Computed values

Compound	Space group	Case	Functional	Remark	(+/0) CTL above the VBM [eV]	(+/0) CTL below the CBM [eV]
diamond cubic Si	Fd-3m	Zn on Si's site	HSE06 hybrid DFT	at or just beyond a band edge in HSE06	0.01	1.14